Calculations on L12 ThRh₃ with r2SCAN yield an elastic stiffness c44 of 85.32 GPa, a Poisson's ratio (Voigt–Reuss–Hill average) of 0.312, a longitudinal sound velocity v_l (polycrystalline) of 4.707 km/s, a transverse acoustic velocity v_T in polycrystalline form of 2.459 km/s and a θ_D^el of 316.8 K. Calculations on In₄GaAlSb₆ (P3m1, trigonal) with r2SCAN (remark: doubtful) yield an elastic stiffness c44 of 19.94 GPa, a Poisson's ratio (Voigt–Reuss–Hill average) of 0.340, an empirical-model Hv of 2.496 GPa, a longitudinal sound velocity v_l (polycrystalline) of 3.563 km/s, a transverse acoustic velocity v_T in polycrystalline form of 1.755 km/s and a θ_D^el of 182.6 K. With SevenNet-l3i5 (machine-learned potential), we obtain for Pd₅CuSn₆ (P3̄m1, trigonal) an elastic stiffness c44 of 35.41 GPa. Calculations on Fe2Co2Pd3 (I4mm) with PET-OMat-S (machine-learned potential) yield an elastic stiffness c44 of 89.88 GPa. With PET-OMat-S (machine-learned potential), we obtain for HgIn₂S₄ (I4̄, tetragonal) an elastic stiffness c44 of 22.47 GPa, a Poisson's ratio (Voigt–Reuss–Hill average) of 0.260, a longitudinal sound velocity v_l (polycrystalline) of 3.135 km/s, a transverse acoustic velocity v_T in polycrystalline form of 1.786 km/s and a θ_D^el of 196.6 K. With MACE-MPA-0 (machine-learned potential), we obtain for ordered Mg₀.₅Zn₀.₅Se (P3m1, trigonal) an elastic stiffness c44 of 17.24 GPa. Calculations on RuNi6Al (P4/mmm) with SevenNet-0 (machine-learned potential) yield an elastic stiffness c44 of 103.2 GPa, a Poisson's ratio (Voigt–Reuss–Hill average) of 0.350, a longitudinal sound velocity v_l (polycrystalline) of 6.007 km/s, a transverse acoustic velocity v_T in polycrystalline form of 2.887 km/s and a θ_D^el of 429.4 K. Calculations on PbZnTe₂ (R3̄m, rhombohedral) with PET-MAD-S 1.6 (machine-learned potential) yield an elastic stiffness c44 of 22.85 GPa. Calculations on TaRu3 (Pm-3m) with PW91 yield an elastic stiffness c44 of 173.7 GPa, a Poisson's ratio (Voigt–Reuss–Hill average) of 0.303, a longitudinal sound velocity v_l (polycrystalline) of 5.841 km/s, a transverse acoustic velocity v_T in polycrystalline form of 3.106 km/s and a θ_D^el of 419.9 K. Calculations on Ba3TaRu2O9 (P4/mmm) with SevenNet-l3i5 (machine-learned potential) (remark: not the ground state) yield an elastic stiffness c44 of 67.80 GPa. With MACE-MPA-0+D3(BJ) (machine-learned potential), we obtain for ordered Sn₀.₇₅Si₀.₂₅Se₂ (P3̄m1, trigonal) an elastic stiffness c44 of 7.76 GPa and a Poisson's ratio (Voigt–Reuss–Hill average) of 0.263. Calculations on B4 MgSe with SevenNet-0 (machine-learned potential) yield an elastic stiffness c44 of 17.95 GPa, a Poisson's ratio (Voigt–Reuss–Hill average) of 0.317, a longitudinal sound velocity v_l (polycrystalline) of 4.811 km/s, a transverse acoustic velocity v_T in polycrystalline form of 2.489 km/s and a θ_D^el of 276.4 K. Calculations on BaPbSn2O6 (P4/mmm) with MACE-MPA-0 (machine-learned potential) yield an elastic stiffness c44 of 77.47 GPa, a Poisson's ratio (Voigt–Reuss–Hill average) of 0.258, a longitudinal sound velocity v_l (polycrystalline) of 5.555 km/s, a transverse acoustic velocity v_T in polycrystalline form of 3.171 km/s and a θ_D^el of 432.0 K. Calculations on LaScAl2N4 (R-3m) with PET-OMat-S (machine-learned potential) yield an elastic stiffness c44 of 77.54 GPa. Calculations on Sr₂ZrRuO₆ (P4/mmm, tetragonal) with SevenNet-0 (machine-learned potential) yield an elastic stiffness c44 of 54.51 GPa. With PBE, we obtain for NbMo (Pm-3m) an elastic stiffness c44 of 61.27 GPa, a Poisson's ratio (Voigt–Reuss–Hill average) of 0.335, a longitudinal sound velocity v_l (polycrystalline) of 5.902 km/s, a transverse acoustic velocity v_T in polycrystalline form of 2.943 km/s and a θ_D^el of 383.9 K. In the lab, Nb0.5Mo0.5 (alloy, bcc, Im-3m) shows a Debye temperature of 380 K (calorimetric).